Calculated properties

With DFT (PBEsol), we obtain for the band of the Ge-H stretch of GeH bonded to two Ge (one mode per cell) at the reacting site after the step GeH3* → GeH* + H2(g) (at the two atoms of one dimer (Ge-GeH3 and Ge-H)) on otherwise hydrogen-saturated 2×1 germanium (001) surface (simulation cell of 2.6 nm²) (remark: the product may have lower forms) a ⟨d⟩ of the stretching bonds of 1.622 angstrom.
With r2SCAN+rVV10 with HSE06 band edges, we obtain for the W interstitial in In$_3$AlAs$_4$ (P$\bar{4}$3m) (ordered alloy) (remark: a lower state may be missing; a charge may not be stable) a maximum stable charge state, q$_{max}$ of 4 e.